Simulation summary

PET-MAD-S 1.6 (machine-learned potential) run on MgHgS2 (space group P-4m2) finished: Hill shear modulus = 16.58 GPa, E_Hill = 45.31 GPa, elastic tensor component C11 = 85.54 GPa, elastic tensor component C12 = 36.80 GPa, elastic tensor component C13 = 50.49 GPa, elastic tensor component C33 = 63.81 GPa
HSE03 run on LiMgAs (space group F-43m) finished: calculated E_gap = 1.80 eV